First-principles data

crystal; symmetry; system; functional; remark; result
α-quartz SiO₂; P3₂21; lithium-gallium pair (Liᵢ–Ga_{Si}), charge-state-specific ground-state geometry; HSEsol; not checked against measurements; "relaxation volume ΔV_rel of the +1 charge state, Fermi energy at the valence band edge 12.4 Å3; relaxation volume in charge state +1 with the Fermi level at the conduction band minimum 29.1 Å3"
HfZrO₄; Pc; tantalum-silicon pair (Ta_{Hf}–Si_{Hf}), ordered alloy, ground-state structure in each charge state; r²SCAN; not checked against measurements; "relaxation volume ΔV_rel of the -1 charge state, Fermi energy at the valence band edge 2.2 Å3; relaxation volume in charge state -1 with the Fermi level at the conduction band minimum 0.1 Å3; ∂E^f/∂ε_biax, (001) plane, tensile ε > 0, q = -1, EF = VBM -144 meV/%; linear coefficient of E_f(ε) for uniaxial stress in the [100] direction, ε > 0 in tension, charge state -1, εF at the VBM -63 meV/%"
Mo₃Si; Pm3̄n; nitrogen interstitial defect, ground-state configuration, N adjacent to 1 Si and 2 Mo; r²SCAN; rough, from a coarse k-mesh; relaxation volume 9.4 Å3
monoclinic HfO₂; -; vacancy-indium pair (V_{O}–In_{Hf}), charge-state-specific ground-state geometry; r²SCAN; not checked against measurements; "relaxation volume ΔV_rel of the +1 charge state, Fermi energy at the valence band edge 1.6 Å3; relaxation volume in charge state +1 with the Fermi level at the conduction band minimum 2.5 Å3; ∂E^f/∂ε_biax, (001) plane, tensile ε > 0, q = +1, EF = VBM -4 meV/%; linear coefficient of E_f(ε) for uniaxial stress in the [100] direction, ε > 0 in tension, charge state +1, εF at the VBM 8 meV/%"
wurtzite AlN; -; hafnium-hafnium pair (Hf_{Al}–Hf_{Al}), charge-state-specific ground-state geometry; HSE; not checked against measurements; "relaxation volume ΔV_rel of the +1 charge state, Fermi energy at the valence band edge 17.3 Å3; relaxation volume in charge state +1 with the Fermi level at the conduction band minimum 24.3 Å3; ∂E^f/∂ε_biax, (001) plane, tensile ε > 0, q = +1, EF = VBM -293 meV/%; dE_f/dε for uniaxial stress ∥ [100] (ε > 0 in tension, q = +1, EF = E_VBM, min. over orientations) -113 meV/%; maximum strain derivative of the defect formation energy over orientations, uniaxial tension along [100], charge state +1, Fermi level at the VBM -86 meV/%"
hexagonal GaN; -; substitutional niobium on the gallium site, charge-state-specific ground-state geometry; HSE; not checked against measurements; "relaxation volume ΔV_rel of the +2 charge state, Fermi energy at the valence band edge 6.5 Å3; relaxation volume in charge state +2 with the Fermi level at the conduction band minimum 18.7 Å3; ∂E^f/∂ε_biax, (001) plane, tensile ε > 0, q = +2, EF = VBM -202 meV/%; linear coefficient of E_f(ε) for uniaxial stress in the [100] direction, ε > 0 in tension, charge state +2, εF at the VBM -69 meV/%"
ferrite (Fe); -; substitutional rhenium impurity; GGA-PBEsol; the same calculation in RPBE missed its lab check; "relaxation volume 5.2 Å3; rate of change of formation energy with (110) in-plane biaxial tensile strain -91 meV/%; slope of defect formation energy vs. axial tensile strain, uniaxial stress in the [100] direction -22 meV/%"
CoSi₂; Fm3̄m; one excess Ge atom, Co-site kick-out, with the displaced Co kept in the cell; r²SCAN; probably only metastable against splitting into two defects; "relaxation volume V_rel calculated with a supercell of 192 lattice sites 15.1 Å3; separation between the defect atom and its nearest Co neighbour 2.39 Å; QTAIM charge of the Ge defect atom -0.69 e"
hafnon (HfSiO₄); -; manganese interstitial defect, in the most stable geometry along its diffusion pathway; r²SCAN; not checked against measurements; "relaxation volume ΔV_rel of the +3 charge state, Fermi energy at the valence band edge 11.3 Å3; relaxation volume in charge state +3 with the Fermi level at the conduction band minimum 23.3 Å3"
MgO; Fm-3m; Sc on Mg's site next to Sc on Mg's site, in its lowest form at each charge; DD-r2SCAN; not checked against measurements; "relaxation volume ΔV_rel of the +1 charge state, Fermi energy at the valence band edge 10.0 Å3; relaxation volume in charge state +1 with the Fermi level at the conduction band minimum 20.4 Å3"
rutile SnO₂; P4₂/mnm; zinc-niobium pair (Zn_{Sn}–Nb_{Sn}), charge-state-specific ground-state geometry; DD-r2SCAN; not checked against measurements; "relaxation volume ΔV_rel of the +1 charge state, Fermi energy at the valence band edge 1.3 Å3; relaxation volume in charge state +1 with the Fermi level at the conduction band minimum 9.9 Å3"
bixbyite In2O3; Ia-3; N on O's site next to Zr on In's site, in its lowest form at each charge; r²SCAN; not checked against measurements; "defect relaxation volume for q = 0 1.1 Å3; lowest (most negative or least positive) strain derivative of the formation energy among defect orientations, (001) biaxial tension, q = 0 -24 meV/%; largest (most positive or least negative) strain derivative of the formation energy among defect orientations, (001) biaxial tension, q = 0 -3 meV/%; strain sensitivity of the defect formation energy under [110] uniaxial tensile stress, signed minimum over orientations (q = 0) -16 meV/%; highest slope of formation energy vs. tensile strain among defect orientations, uniaxial stress along [110], charge 0 0 meV/%"
beta-Ga2O3; C2/m; Be on Ga's site next to a vacancy of O, in its lowest form at each charge; DD-r2SCAN; not checked against measurements; "relaxation volume ΔV_rel of the -1 charge state, Fermi energy at the valence band edge -2.5 Å3; relaxation volume in charge state -1 with the Fermi level at the conduction band minimum -9.7 Å3; ∂E^f/∂ε_biax, (001) plane, tensile ε > 0, q = -1, EF = VBM 78 meV/%; linear coefficient of E_f(ε) for uniaxial stress in the [100] direction, ε > 0 in tension, charge state -1, εF at the VBM -75 meV/%"
cubic ZnS; -; aluminum-aluminum pair (Al_{Zn}–Al_{Zn}), charge-state-specific ground-state geometry; r²SCAN; not checked against measurements; "defect relaxation volume for q = 0 1.4 Å3; lowest (most negative or least positive) strain derivative of the formation energy among defect orientations, (001) biaxial tension, q = 0 -19 meV/%; largest (most positive or least negative) strain derivative of the formation energy among defect orientations, (001) biaxial tension, q = 0 21 meV/%; strain sensitivity of the defect formation energy under [110] uniaxial tensile stress, signed minimum over orientations (q = 0) -10 meV/%; highest slope of formation energy vs. tensile strain among defect orientations, uniaxial stress along [110], charge 0 25 meV/%"
cubic Sc2O3; Ia-3; interstitial Be, in the lowest form on its migration path; GGA-PBEsol; not checked against measurements; "relaxation volume ΔV_rel of the +2 charge state, Fermi energy at the valence band edge 8.3 Å3; relaxation volume in charge state +2 with the Fermi level at the conduction band minimum 10.3 Å3"
diamond cubic Si; -; platinum-aluminum pair (Pt_{Si}–Al_{Si}), charge-state-specific ground-state geometry; r²SCAN; -; "defect relaxation volume for q = 0 3.3 Å3; lowest (most negative or least positive) strain derivative of the formation energy among defect orientations, (001) biaxial tension, q = 0 -63 meV/%; largest (most positive or least negative) strain derivative of the formation energy among defect orientations, (001) biaxial tension, q = 0 -6 meV/%; strain sensitivity of the defect formation energy under [110] uniaxial tensile stress, signed minimum over orientations (q = 0) -82 meV/%; highest slope of formation energy vs. tensile strain among defect orientations, uniaxial stress along [110], charge 0 22 meV/%"
c-BN; -; magnesium-carbon pair (Mg_{B}–C_{B}), charge-state-specific ground-state geometry; DD-r2SCAN; not checked against measurements; "relaxation volume ΔV_rel of the -2 charge state, Fermi energy at the valence band edge 13.9 Å3; relaxation volume in charge state -2 with the Fermi level at the conduction band minimum 12.7 Å3; lowest (most negative or least positive) strain derivative of the formation energy among defect orientations, (001) biaxial tension, charge state -2, Fermi level at the valence band maximum -609 meV/%; max. slope of formation energy vs. (001) biaxial tensile strain across orientational variants of the defect, q = -2, EF = VBM -517 meV/%; dE_f/dε for uniaxial stress ∥ [110] (ε > 0 in tension, q = -2, EF = E_VBM, min. over orientations) -377 meV/%; maximum strain derivative of the defect formation energy over orientations, uniaxial tension along [110], charge state -2, Fermi level at the VBM -160 meV/%"
Ta; P42/mnm; S migration by the interstitial mechanism, at the highest saddle for diffusion in three dimensions, S next to 7 Ta, host Ta displaced off the lattice sites; r²SCAN; rough, from a coarse k-mesh; relaxation volume 17.3 Å3
α-Al₂O₃; -; vacancy-gallium pair (V_{O}–Ga_{Al}), charge-state-specific ground-state geometry; DD-r2SCAN; not checked against measurements; "relaxation volume ΔV_rel of the +2 charge state, Fermi energy at the valence band edge 6.0 Å3; relaxation volume in charge state +2 with the Fermi level at the conduction band minimum 22.1 Å3; ∂E^f/∂ε_biax, (001) plane, tensile ε > 0, q = +2, EF = VBM -11 meV/%; dE_f/dε for uniaxial stress ∥ [100] (ε > 0 in tension, q = +2, EF = E_VBM, min. over orientations) -14 meV/%; maximum strain derivative of the defect formation energy over orientations, uniaxial tension along [100], charge state +2, Fermi level at the VBM 3 meV/%"
sinoite (Si₂N₂O); -; boron-aluminum pair (B_{Si}–Al_{Si}), charge-state-specific ground-state geometry; HSE; not checked against measurements; defect relaxation volume for q = 0 -2.0 Å3
cubic BAs; F-43m; interstitial C, in the lowest form on its migration path; HSE; not checked against measurements; "relaxation volume ΔV_rel of the -2 charge state, Fermi energy at the valence band edge 11.1 Å3; relaxation volume in charge state -2 with the Fermi level at the conduction band minimum 13.3 Å3"
cubic GaAs; -; magnesium-arsenic pair (Mg_{Ga}–As_{Ga}), charge-state-specific ground-state geometry; r²SCAN; -; "defect relaxation volume for q = 0 14.6 Å3; lowest (most negative or least positive) strain derivative of the formation energy among defect orientations, (001) biaxial tension, q = 0 -76 meV/%; largest (most positive or least negative) strain derivative of the formation energy among defect orientations, (001) biaxial tension, q = 0 -75 meV/%; strain sensitivity of the defect formation energy under [110] uniaxial tensile stress, signed minimum over orientations (q = 0) -49 meV/%; highest slope of formation energy vs. tensile strain among defect orientations, uniaxial stress along [110], charge 0 -25 meV/%"
3C-GaP; -; oxygen-magnesium pair (O_{P}–Mg_{Ga}), charge-state-specific ground-state geometry; DD-r2SCAN; not checked against measurements; "defect relaxation volume for q = 0 -13.0 Å3; strain derivative of the formation energy in charge state 0 under tensile biaxial strain in the (001) plane 84 meV/%; strain sensitivity of the defect formation energy under [110] uniaxial tensile stress, signed minimum over orientations (q = 0) 35 meV/%; highest slope of formation energy vs. tensile strain among defect orientations, uniaxial stress along [110], charge 0 48 meV/%"
beta-Si₃N₄; -; magnesium-magnesium pair (Mg_{Si}–Mg_{Si}), charge-state-specific ground-state geometry; DD-r2SCAN; not checked against measurements; "relaxation volume ΔV_rel of the -2 charge state, Fermi energy at the valence band edge 15.2 Å3; relaxation volume in charge state -2 with the Fermi level at the conduction band minimum 10.7 Å3; ∂E^f/∂ε_biax, (001) plane, tensile ε > 0, q = -2, EF = VBM -462 meV/%; dE_f/dε for uniaxial stress ∥ [100] (ε > 0 in tension, q = -2, EF = E_VBM, min. over orientations) -194 meV/%; maximum strain derivative of the defect formation energy over orientations, uniaxial tension along [100], charge state -2, Fermi level at the VBM -94 meV/%"